Cu2InAlTe4 [I-42m], (100) surface, 6.1 Å film by r2SCAN → conduction band minimum below the vacuum level 3.86 eV
strontium mercury germanide Sr2HgGe [Fm-3m, no. 225], (110) surface plane, 5.5 Å thick film by AM05 → conduction band minimum below the vacuum level 1.65 eV
Ga3Al2P5 [Imm2], (100) surface, 7.7 Å film by HISS → conduction band minimum below the vacuum level 3.99 eV
rubidium thallium gold iodide RbTlAu2I4 [I222, no. 23], (001) surface plane, 8.7 Å thick film by optB88-vdW → conduction band minimum below the vacuum level 2.95 eV
InAl2NP2 [I-4m2, no. 119], (100) surface plane, 9.4 Å thick film by HISS → conduction band minimum below the vacuum level 3.88 eV
silicon monotelluride (SiTe) [Cmc2_1, no. 36], two-dimensional structure, 2-layer slab by LDA → conduction band minimum below the vacuum level 4.19 eV
Sb2SeTe2, neutral antisite Te on the Se sublattice in a sheet, 20-atom host supercell by HSE06 (remark: doubtful) → conduction band minimum below the vacuum level 4.46 eV
barium zincate (BaZnO2) [Pnma, no. 62], (100) surface plane, 14.9 Å thick film by HISS+SOC → conduction band minimum below the vacuum level 1.41 eV
barium rhodium bismuth oxide BaRhBiO6 [P312, no. 149], (11-20) surface plane, 5.4 Å thick film by r2SCAN → conduction band minimum below the vacuum level 5.74 eV
RhSbSe4 [C2/m], sheet, 1 layer by HISS+SOC → conduction band minimum below the vacuum level 5.04 eV
Hf2Zr3S7Se3 [Cm, no. 8], two-dimensional structure, 2-layer slab by rVV10 → conduction band minimum below the vacuum level 5.32 eV
double perovskite MgLa2ZrO6, (010) surface plane, 8.6 Å thick film by PBEsol → conduction band minimum below the vacuum level 2.18 eV